{"formula": "ZnSe (F-43m) with Cl on 6.25% of the Se sites (1.4×10²¹ cm⁻³)", "case": "periodic array of neutral dopants, at the undoped r2SCAN lattice, no spin-orbit coupling", "xc": "TASK on r2SCAN geometries", "remark": "the same calculation in HSE06 missed its lab check", "Moss–Burstein shift from rigid-band filling of the pure host to the same electron concentration [eV]": 1.339, "optical effective mass m*_opt from rigidly filling the undoped host's conduction band with as many electrons [mₑ]": 0.431, "unscreened plasmon energy of the undoped host at matched electron density in the rigid-band approximation (RBA) [eV]": 2.10}
{"formula": "Al-doped ZnSe (F-43m, 6.25% of Zn sites substituted, 1.4×10²¹ cm⁻³)", "case": "periodic charge-neutral doping, pristine r2SCAN lattice constants, SOC not included", "xc": "r2SCAN", "remark": "the same calculation in HSE06 missed its lab check", "Moss–Burstein shift from rigid-band filling of the pure host to the same electron concentration [eV]": 1.477, "optical effective mass m*_opt from rigidly filling the undoped host's conduction band with as many electrons [mₑ]": 0.409, "unscreened plasmon energy of the undoped host at matched electron density in the rigid-band approximation (RBA) [eV]": 2.15}
{"formula": "GaSb (F-43m) with Mg on 3.12% of the Ga sites (5.5×10²⁰ cm⁻³)", "case": "periodic array of neutral dopants, at the undoped r2SCAN+rVV10 lattice, no spin-orbit coupling", "xc": "TASK on r2SCAN geometries", "remark": "the same calculation in HSE06 missed its lab check", "Burstein–Moss shift of the undoped host at the same hole concentration in the rigid-band approximation [eV]": 0.504, "optical hole mass with EF shifted rigidly in the undoped host bands to give the same hole count [mₑ]": 0.306, "unscreened intraband plasma energy ħω_p of the dopant-free host with the Fermi level rigidly shifted to the same hole density [eV]": 1.57}
{"formula": "Na-substituted ZnSe (F-43m, 3.12% Na occupancy on the Zn site, 6.9×10²⁰ cm⁻³)", "case": "periodic charge-neutral doping, pristine r2SCAN lattice constants, SOC not included", "xc": "TASK on r2SCAN geometries", "remark": "the same calculation in HSE06 missed its lab check", "optical band gap widening [eV]": 0.281, "optical (conductivity) effective mass of holes [mₑ]": 0.787, "bare free-carrier plasmon energy [eV]": 1.10}
{"formula": "ZnSe (F-43m) with As on 3.12% of the Se sites (6.9×10²⁰ cm⁻³)", "case": "periodic array of neutral dopants, at the undoped r2SCAN lattice, no spin-orbit coupling", "xc": "r2SCAN", "remark": "the same calculation in HSE06 missed its lab check", "optical band gap widening [eV]": 0.122}